Simulation summary

[r²SCAN+rVV10] In7SnBi5 in Cm: In 5s PDOS at E_F (states/eV/In atom) = 0.096, In 5p PDOS at E_F (states/eV/In atom) = 0.31, Sn 5s PDOS at E_F (states/eV/Sn atom) = 0.097, Sn 5p PDOS at E_F (states/eV/Sn atom) = 0.34, Bi 6s PDOS at E_F (states/eV/Bi atom) = 0.046, Bi 6p PDOS at E_F (states/eV/Bi atom) = 0.41
[DFT-HSE06] Sr2Se3 in C2/c: calculated bandgap energy = 2.49 eV
[DFT-r2SCAN] Cs2SnTe3O12 in R-3m, 119Sn Mössbauer spectroscopy: Sn IS vs. CaSnO3 or SnO2 = -0.08 mm/s, quadrupole splitting ΔE_Q of Sn = 0.22 mm/s, EFG tensor eigenvalue V_zz for Sn = -2.67 ×10²¹ V/m², η of the EFG at Sn = 0.00
[DFT-r2SCAN] K2Sn2Ge2O7 in P-3m1: 4s-projected electron count per Ge site in the occupied bands = 0.5, band center ε_4s − E_VBM of occupied Ge states = -8.10 eV, 4p-projected electron count per Ge site in the occupied bands = 1.0, band center ε_4p − E_VBM of occupied Ge states = -4.91 eV, 2p-projected electron count per O site in the occupied bands = 5.1, band center ε_2p − E_VBM of occupied O states = -3.22 eV